{"formula": "Ni2P2O7", "sg": "C2/m", "xc": "r2SCAN+rVV10", "total magnetic moment per atom [μB/atom]": 0.0}
{"formula": "BaPb2F6", "sg": "P3", "xc": "r²SCAN", "total magnetic moment per atom [μB/atom]": 0.0}
{"formula": "La2S3", "sg": "Pnma", "case": "NM calculation", "experiment": "La2S3 (phase not stated): band gap = 2.91 eV", "xc": "GGA-PBE", "computed band gap E_g [eV]": 1.0}
{"formula": "Li2ZnGeO4", "sg": "I-42m", "case": "no spin", "xc": "r2SCAN+U", "atomic volume [A^3/atom]": 11}
{"formula": "Mg2BeTeO6", "sg": "Pnma", "xc": "DD-r2SCANH with spin-orbit coupling", "E_g^dir − E_g (DD-r2SCANH) [eV]": 0.02}
{"formula": "LuCl3", "sg": "R-3", "xc": "HSE06+D3", "total magnetic moment per atom [μB/atom]": 0.0}
{"formula": "Pb2O(TeO3)", "sg": "C2/m", "xc": "GGA-PBE", "ρ [g cm⁻³]": 6.92, "E_hull (compound itself excluded from the hull) [meV per atom]": 46, "cohesive energy of the solid [eV/atom]": 4.03}
{"formula": "LuY2O4Br", "sg": "Cmcm", "xc": "PBEsol, at 300 K with vibrations", "atomic volume at 300 K with phonon contributions (PBEsol) [A^3/atom]": 16.71}
{"formula": "RbSbOF4", "sg": "Imma", "xc": "r²SCAN", "ρ [g cm⁻³]": 4.11, "E_hull (compound itself excluded from the hull) [meV per atom]": -20, "cohesive energy of the solid [eV/atom]": 3.96}
{"formula": "Na2CrMoS4", "sg": "P2/m", "xc": "HSE", "computed minimum direct band gap [eV]": 1.87}
{"formula": "CsBa2LuPa2O9", "sg": "P-3m1", "xc": "r²SCAN", "ρ [g cm⁻³]": 7.77, "E_hull (compound itself excluded from the hull) [meV per atom]": 7, "cohesive energy of the solid [eV/atom]": 6.68}
{"formula": "hexagonal FeScO3", "xc": "r2SCAN+U", "ρ [g cm⁻³]": 4.44, "E_hull (compound itself excluded from the hull) [meV per atom]": 23}
{"formula": "LiInSnF6", "sg": "R3", "xc": "r²SCAN", "E_form [eV/atom]": -2.7}
{"formula": "CuNiO2", "sg": "C2", "xc": "r2SCAN+U", "atomic volume [A^3/atom]": 9}
{"formula": "Li2CuGe", "sg": "P4/nmm", "xc": "r²SCAN", "E_form [eV/atom]": -0.3}
{"formula": "ordered Te4I0.5Br0.5", "sg": "P1", "xc": "r2SCAN+rVV10", "total magnetic moment per atom [μB/atom]": 0.0}
{"formula": "Ag3CaMn4O12", "sg": "Im-3", "xc": "GGA-PBE", "E_form [eV/atom]": -1.3}
{"formula": "Li2FeAuAs2", "sg": "P-4m2", "xc": "HSE", "computed band gap E_g [eV]": 0.8}
{"formula": "La2Bi2Ti3O12", "sg": "Fmm2", "xc": "r²SCAN", "atomic volume [A^3/atom]": 13}
{"formula": "RhPdCd2", "sg": "Fm-3m", "xc": "r²SCAN", "G-modulus [GPa]": 55, "Young's modulus (Y) [GPa]": 145}
{"formula": "K2NaInAs2", "sg": "Ibam", "xc": "PBEsol, Reuss's bound at 300 K", "B_R (300 K, PBEsol) [GPa]": 19.7}
{"formula": "Eu2AsI", "sg": "R-3m", "xc": "r2SCAN+rVV10", "site magnetic moment (max.) [Bohr magnetons]": 6.83, "μ_0M [T]": 1.26, "magnitude of the spin polarisation P at the Fermi energy [%]": 100, "energy by which FM order is favored over the best competing order [meV per magnetic atom]": 5}
{"formula": "RbTa(PO4)2", "sg": "R-3", "xc": "r²SCAN", "E_form [eV/atom]": -2.7}
{"formula": "PrRuSi2", "sg": "P21/m", "xc": "GGA-PBE", "E_form [eV/atom]": -0.8}